## gaseous TeH(SH), name: hydrido(sulfanyl)tellurium
binary-encounter-Bethe (BEB) theory on G0W0 levels//ωB97X-D3(BJ) results
remark: not checked against measurements
total EI cross section (10 eV): 0.397 Å²
total EI cross section (12 eV): 1.40 Å²
total EI cross section (15 eV): 3.23 Å²
total EI cross section (20 eV): 5.82 Å²
total EI cross section (30 eV): 8.84 Å²
total EI cross section (50 eV): 10.4 Å²

## aluminum nitride in No. 216, N-site Bi at the (111) ISF, q = 0, with respect to the same defect in the bulk
PBEsol on rescaled r2SCAN geometries (VASP) results
remark: not checked against measurements
site energy at 0.3 Å from the fault center toward the anion face (hexagonal stacking): 0.322 eV
E_site at d = 2.2 Å from the fault center (cation-face side, hexagonal layer): 0.060 eV
site energy at 4.7 Å from the fault center toward the cation face (cubic stacking): -0.163 eV

## amorphous In2O3, H atom (of a hydroxyl; nearest O at 1.028 and 1.49 Å; its O has In at 2.16 Å (which has 6 O), In at 2.28 Å (5 O), In at 2.40 Å (6 O)) at interstitial H (charge -1; as a hydroxyl; nearest metals In at 2.3 Å, In at 2.7 Å, In at 2.7 Å, In at 2.8 Å and In at 3.1 Å)
r2SCAN results
remark: such values missed their lab check, which had only other elements; a learned potential made the glass; it may ionize in a larger cell; metals trap two of the electrons, and in HSE06 such forms are almost never as stable as charge +1; includes a lasting rearrangement of the glass
²H NMR quadrupolar coupling parameter C_Q: 0.140 MHz
η (EFG): 0.13

## monoclinic gallia, Ga-site Cd (Cd_Ga), charge +1, spin 1, on the Ga site with 6 O at a mean 2.00 Å, about Cs symmetry, nucleus: O with 2 Ga at 1.83 Å and 1 Cd at 2.06 Å, 3.14 Å from the atom with the most spin
r2SCAN on HSE06 geometries results
¹⁷O quadrupolar coupling constant CQ: 7.85 MHz
Voronoi atomic spin population ρ: 0.154 electrons

## bare (-111) surface of monoclinic ZrO₂, etch step Br2(g) → Br (on 1 O) + Br (on 1 Zr) (Br2 breaking its Br-Br bond), simulation cell of 1.33 nm²
r2SCAN+rVV10 results
remark: not checked against measurements
energy of adsorption before reaction (negative = favourable): -0.86 eV
ΔE (separated reactants → product): -0.70 eV

## aqueous H₂O₂ + NH₃ oxidation of the Si–H bond of Si(OH)–H on the edge of a Si₁₀ cage (H-capped cluster model of Si(100)), multi-step oxidation pathway, 3 extra explicit waters, 1 mol L⁻¹ pre-associated etchant
r2SCAN-D4/SMD//B3LYP-D4 results
remark: this method missed its lab check
ΔG‡ at 25 °C (maximum rise in G from the reactants or any prior minimum): 39.0 kJ/mol
decadic logarithm of the Eyring–Polanyi rate per bond in s⁻¹ at 25 °C with the pre-formed etchant complex at 1 mol dm⁻³: 6.0

## H-capped GaP(001)-2×2, reaction Ga(C2H5)3(g) + H* → Ga(C2H5)2* + C2H6(g) (exchange with a surface group; the molecule's C atom bonds to the surface group's H atom, and the rest of the molecule stays on the surface) at a surface P atom, one H adsorbed on each dimer, 1.18 nm² slab cell
rev-vdW-DF2//r2SCAN+rVV10 results
remark: not checked against measurements; includes a rearrangement after desorption
overall energy barrier including desorption (largest rise from any state to a later one): 0.79 eV

## amorphous indium zinc oxide with an atomic In:Zn ratio of 1:5, O atom (neighbours Zn at 2.02 Å (which has 4 O), Zn at 2.03 Å (4 O), Zn at 2.11 Å (4 O), In at 2.23 Å (5 O)), sample 3, generated by quenching, no defect introduced, smeared by 1 eV, energy axis anchored to the peak position measured for ZnO
LAK with a full core hole on r2SCAN geometries results
remark: not checked against measurements; a learned potential made the glass
O K-edge XAS peak cross-section (1st of 3 peaks): 0.95 Mb
maximum cross-section σ_max of O K-edge absorption peak 2 of 3: 0.70 Mb
O K-edge XANES intensity at the top of peak 3 of 3 (as a cross section): 0.40 Mb

## interstitial F at a Σ5 (310)[001] symmetric tilt grain boundary in C1-structured CoSi₂, Γ = 1/0.89 atoms/nm²
r2SCAN results
remark: not checked against measurements; the fracture surfaces are metastable; the host has moments that may be an artifact
free-surface segregation energy from its most stable form, which pushes one Co off its site into an interstice, in bulk CoSi2 (negative if bound) (solute at its most stable site on either fracture surface): -3.75 eV

## amorphous gallium zinc oxide with an atomic Ga:Zn ratio of 5:1, O atom (bonded to 2 Ga and 1 Zn; 3.28 Å from the defect) at an O vacancy holding one H (charge -1; as H on metal; the missing O was bonded to 3 Ga; nearest metals Ga at 1.8 Å, Ga at 1.8 Å, Ga at 1.9 Å, Zn at 3.6 Å and Ga at 3.6 Å)
r2SCAN results
remark: such values missed their lab check; a learned potential made the glass; metals trap two of the electrons
¹⁷O quadrupolar coupling constant C_Q: 4.25 MHz
η (EFG): 0.45

## MgZnO2 in Pmc21, interstitial C, an ordered alloy, with the pure elements as reservoirs
r2SCAN with HSE06 band edges results
remark: a lower state may be missing; not checked against measurements
ΔHf (EF = E_VBM + Eg/2): 3.42 eV
favored charge state for the Fermi level at the gap center: 2 e

## α-cristobalite SiO₂(101) terminated by 4.9 non-geminal single silanol groups per nm², reaction O-Y(C5H5)2* + O3 → O-Y(C5H5)(C5H5O3)* (oxidant's insertion; following O-H* + YCp3 → O-Y(C5H5)2* + CpH; the grafted Y is bonded to one O and one OH of the surface), A = 1.63 nm² per surface cell
HSE06-D3(BJ)//r2SCAN+rVV10 results
remark: not checked against measurements; its electronic state is in doubt; one determinant describes ozone poorly
activation energy with respect to the adsorbed reactant: 0.21 eV